Task: estimate the r2SCAN result for the V_O–Zr_La pair in hexagonal La₂O₃ (P-3m1) (q = +1, O site (6 × La, 2.73 Å)).
Answer: Bader charge of O (one atom 3.2 Å from the defect's centre) -1.35 e, Bader charge of O (one atom 3.3 Å from the defect's centre) -1.36 e, Bader charge of O (one atom 3.4 Å from the defect's centre, the lower in value of 2 sorts there) -1.43 e, Bader charge of O (one atom 3.4 Å from the defect's centre, the higher in value of 2 sorts there) -1.36 e, Bader charge of O (one atom 3.6 Å from the defect's centre) -1.37 e and Bader charge of La (one atom 4.0 Å from the defect's centre) 2.09 e

Task: estimate the LAK on r2SCAN geometries result for an O atom (bonded to 4 Zn at 1.90 to 2.03 Å) in amorphous Ga-Zn oxide (Ga:Zn = 1:5) (defect-free, quenched sample 4) (remark: such values missed their lab check; a learned potential made the glass).
Answer: quadrupole coupling C_Q of ¹⁷O 2.17 MHz